Computed values

Compound  Space group  Theory  Formation energy from the elements [eV atom⁻¹]
rhombohedral Ti5V6O16  No. 166  r2SCAN+U  -2.8